Compound & Symmetry & Theory & Calculated direct gap Eg^dir [eV] \\
\hline
Cd4As2I3 & Pa-3 & DFT-PBEsol & 1.34 \\